rhombohedral MnIr2Ga4 [R-3m, no. 166] | r²SCAN | mass density: 11.25 g/cc | signed distance to the hull of all other phases (positive above): -43 meV per atom | cohesion energy: 4.62 eV atom⁻¹ | total density of states (TDOS) at EF: 0.25 per eV per atom
tetragonal titanium diantimonide [I4/mcm, no. 140] | r²SCAN | mass density: 7.44 g/cc | cohesion energy: 3.68 eV atom⁻¹ | total density of states (TDOS) at EF: 0.18 per eV per atom
trigonal BiPt3Se5 [P31c, no. 159] | PBEsol | mass density: 10.47 g/cc | total density of states (TDOS) at EF: 0.22 per eV per atom
triclinic Li3VO4·8H2O [P1, no. 1] | r²SCAN+rVV10 | mass density: 1.70 g/cc | signed distance to the hull of all other phases (positive above): -2 meV per atom | cohesion energy: 3.99 eV atom⁻¹
tetragonal Cs2CrI4 [P4/mmm, no. 123] | r²SCAN+rVV10 | mass density: 3.89 g/cc | signed distance to the hull of all other phases (positive above): 57 meV per atom | cohesion energy: 2.83 eV atom⁻¹
tetragonal SrFeSi2O6 [I4/m, no. 87] | r²SCAN+U | mass density: 3.59 g/cc | signed distance to the hull of all other phases (positive above): 37 meV per atom
orthorhombic RbHg2 [Imma, no. 74] | r²SCAN | mass density: 7.76 g/cc | cohesion energy: 0.85 eV atom⁻¹ | total density of states (TDOS) at EF: 0.54 per eV per atom [experiment: density 8.06 g/cm³ (KHg2 type)]
monoclinic Li2MgPd3In2 [Pm, no. 6] | r²SCAN+rVV10 | mass density: 7.56 g/cc | signed distance to the hull of all other phases (positive above): 39 meV per atom | cohesion energy: 3.52 eV atom⁻¹ | total density of states (TDOS) at EF: 0.32 per eV per atom
TlYCo2O6 [P21/m] | r²SCAN+U | mass density: 8.18 g/cc
tetragonal iron disilicide [P4/mmm, no. 123] | r²SCAN+rVV10 | mass density: 5.09 g/cc | cohesion energy: 5.09 eV atom⁻¹ | total density of states (TDOS) at EF: 0.299 per eV per atom [experiment: density 4.99 g/cm³ (ferdisilicite (tetragonal))]
orthorhombic thorium(IV) selenide [Pnma, no. 62] | r²SCAN+rVV10 | mass density: 8.48 g/cc | signed distance to the hull of all other phases (positive above): -91 meV per atom | cohesion energy: 5.96 eV atom⁻¹ [experiment: density 8.5 g/cm³ (PbCl2 type, X-ray density, X-ray diffraction)]
Rb2K3Cu7P4 [P-3m1] | r²SCAN | mass density: 3.64 g/cc | signed distance to the hull of all other phases (positive above): 23 meV per atom | cohesion energy: 3.14 eV atom⁻¹
monoclinic Ra4Pa2O9 [P2_1/c, no. 14], ISPIN = 1 | r²SCAN | mass density: 8.65 g/cc | cohesion energy: 6.33 eV atom⁻¹
Np2ScIr3 [P63/mmc] | r²SCAN | mass density: 15.86 g/cc | signed distance to the hull of all other phases (positive above): 79 meV per atom | cohesion energy: 6.48 eV atom⁻¹ | total density of states (TDOS) at EF: 0.51 per eV per atom
SrCu3Mn4O12 [Im-3] | r²SCAN | mass density: 6.08 g/cc | signed distance to the hull of all other phases (positive above): 4 meV per atom | cohesion energy: 4.81 eV atom⁻¹
Na2GeTeO6 [R3] | PBE | mass density: 4.50 g/cc | signed distance to the hull of all other phases (positive above): -37 meV per atom | cohesion energy: 4.21 eV atom⁻¹